DFT results

At the HSE06 level, the niobium-scandium pair (Nb_{Hf}–Sc_{Hf}) in monoclinic hafnia in P21/c (energetically preferred configuration in each charge state) (remark: the supercell may bias an open shell's anisotropy; not checked against measurements) shows a rate of change of the formation energy with equibiaxial tensile strain in (001), charge -1, Fermi level at the top of the valence band of 2 meV/% and a formation energy strain slope, uniaxial tension ∥ [100], q = -1, E_F − E_VBM = 0 of -30 meV/%. At the r2SCAN level, the gallium-nitrogen pair (Ga_{Al}–N_{O}) in α-aluminum oxide (energetically preferred configuration in each charge state) (remark: the supercell may bias an open shell's anisotropy; not checked against measurements) shows a dE_f/dε for biaxial strain in the (001) plane, tension positive, q = 0 of -141 meV/%, a rate of change of the formation energy with uniaxial-stress tensile strain along [100], q = 0, lowest value over orientations of -74 meV/% and a strain derivative of the defect formation energy for uniaxial stress along [100] (tensile strain positive), charge state 0, maximum over defect orientations of -33 meV/%.